Calculated properties

1. NaLiIn2O4 in I-4: SCAN+rVV10 (remark: doubtful: the cell and its end members may not have kept one structure) energy of mixing from NaInO2 and LiInO2 in the I-42d structure 20.88 meV/atom